Calculated properties

Calculations on gaseous CrCp(NO) (name: (cyclopentadienyl)(nitrosyl)chromium) with ωB97M-V//ωB97X-D3(BJ) (remark: not checked against measurements; a ground state's spin is unsure) yield an ionization energy (adiabatic) of 7.05 eV.
Calculations on gaseous CrO(OiPr)2 (name: diisopropoxooxochromium) with ωB97M-V//ωB97X-D3(BJ) (remark: not checked against measurements) yield an ionization energy (adiabatic) of 8.21 eV.
With ωB97M-V//ωB97X-D3(BJ), we obtain for gaseous LaCl(NiPr2) (name: chloro(diisopropylamido)lanthanum) (remark: not checked against measurements) an ionization energy (adiabatic) of 4.80 eV.
Calculations on gaseous [ZnCl2]2 (name: zinc dichloride dimer) with PBE0-D3(BJ)//ωB97X-D3(BJ) (remark: not checked against measurements; this method's vertical and adiabatic electronic energies are in an impossible order, so at least one is poor) yield an ionization energy (adiabatic) of 10.80 eV.